HSE06+D3(BJ) gives Si3GeS8 (No. 121) (remark: doubtful: it includes the strain energy of another functional's geometry) a formation enthalpy of -0.71 eV/atom.
AM05 gives Mg3LuSc2N3O3 (C2/m) (remark: doubtful: it includes the strain energy of another functional's geometry) a formation enthalpy of -2.35 eV/atom.
PBEsol gives MnNi2Al4 (No. 166) a formation enthalpy of -0.50 eV/atom.
HSE06 gives ZnInSbSe (R3m) (remark: doubtful: it includes the strain energy of another functional's geometry) a formation enthalpy of -0.42 eV/atom.